DFT results

PBEsol on HSE06 geometries predicts that As on C's site next to Be on C's site in C [Fd-3m] (charge 0, spin 1/2, about C3v symmetry, nucleus: C with 4 C at 1.53 to 1.54 Å, 6.2 Å from the atom with the most spin, mean of 3 alike) has a ¹³C isotropic hyperfine parameter a_iso of 4.80 MHz, an anisotropic ¹³C HFC A_aniso (A∥ = A_iso + 2A_aniso) of 0.98 MHz and a spin density integrated over the atom's Voronoi cell of 0.007 electrons.
DD-PBE0 on HSE06 geometries predicts that vanadium replacing Si neighboring a vacant C site in 4H-SiC [P6₃mc, #186] (4H polytype, charge +1, spin 1, on the hexagonal site of C and the hexagonal site of Si, about C3v symmetry, nucleus: C with 3 Si at 1.86 to 1.89 Å and 1 V at 2.01 Å, 2.01 Å from the atom with the most spin, mean of 3 alike) has a ¹³C isotropic hyperfine parameter a_iso of -12.9 MHz, an anisotropic ¹³C HFC A_aniso (A∥ = A_iso + 2A_aniso) of 0.23 MHz and a spin density integrated over the atom's Voronoi cell of -0.022 electrons.